orthorhombic Ti<sub>6</sub>W<sub>3</sub>Co<sub>2</sub>Ni (Cmmm, No. 65) | r2SCAN (remark: doubtful: a missing or small moment may come from starting with too little spin, or none) | Ti<sub>2</sub>WCo–Ti<sub>2</sub>WNi mixing energy (P4/mmm endmembers as reference): 28.46 meV per atom